First-principles data

| crystal | system | theory | remark | result |
|---|---|---|---|---|
| gaseous Ga(C2H5)2(CH3S) | - | ωB97X-D3(BJ) | - | dipole moment 1.99 D |
| gaseous In(NH2)3 | - | ωB97X-D3(BJ) | - | dipole moment 2.59 D |
| gaseous Ru(Me-amd)2(SiH3)2(CO) | Me-amd: N,N'-dimethylacetamidinate | ωB97X-D3(BJ) | a species has a lower, rearranged form | dipole moment 6.85 D |
| gaseous Ru(C2H5)Cl3 | - | ωB97X-D3(BJ) | a ground state's spin is unsure | dipole moment 3.15 D |
| Re–Ir pair (neutral atoms, isolated) | lowest electronic state found, positive if the Ir end is positive | scalar-relativistic r²SCAN | - | dipole moment (1 Å apart) -1.66 D; dipole moment (1.1 Å apart) -1.00 D; dipole moment (1.2 Å apart) -0.91 D; dipole moment (1.3 Å apart) 0.20 D; dipole moment (1.4 Å apart) 0.05 D; dipole moment (1.5 Å apart) -0.10 D |
| gaseous Ta(CH3CH2O)F4 | - | ωB97X-D3(BJ) | - | dipole moment 4.43 D |
| gaseous TaBr3F2 | - | ωB97X-D3(BJ) | - | dipole moment 0.01 D |
| gaseous Mo(SiCl3)I3 | - | ωB97X-D3(BJ) | - | dipole moment 2.70 D |
| gaseous Lu(C9H15O2)3(phen) (C9H15O2 has SMILES CC(C)C(=O)C=C([O-])C(C)C) | from the crystal with space group P21/c, 4 formula units per primitive cell, hypothetical packing copied from the Dy analogue | rev-vdW-DF2 | - | dipole moment 6.17 D; mean Lu-O bond length 2.252 Å; mean Lu-N bond length 2.518 Å |
| gaseous Ru(Me-amd)(OOH)(CO)2 | Me-amd: N,N'-dimethylacetamidinate | ωB97X-D3(BJ) | - | dipole moment 5.64 D |
| gaseous Ba2(C9H19N4)4 (C9H19N4 has SMILES CC(=CC(C)=NN(C)C)[N-]N(C)C) | from the crystal with space group P-1, 1 formula unit per primitive cell | rev-vdW-DF2 | - | dipole moment 0.00 D; lowest harmonic wavenumber 15 cm-1; mean Ba-N bond length 2.900 Å; mean Ba-C bond length 3.127 Å; mean bridged Ba-Ba distance 4.118 Å |
| gaseous Hf(OSi(NH2)3)CpCl2 | - | ωB97X-D3(BJ) | - | dipole moment 3.16 D |
| gaseous AlH(CH3O)2 | - | ωB97X-D3(BJ) | - | dipole moment 1.14 D |
| gaseous CH3CH2N(CH3)CH3 | - | PBE0-D3(BJ) | - | dipole moment 0.49 D; HOMO energy -6.18 eV; calculated HOMO-LUMO gap 6.03 eV; zero-point energy 390.9 kJ/mol; standard entropy at 298 K 333 J/(mol K) |
| gaseous WO(CH3C(O)O)Cl3 | - | ωB97X-D3(BJ) | - | dipole moment 3.28 D |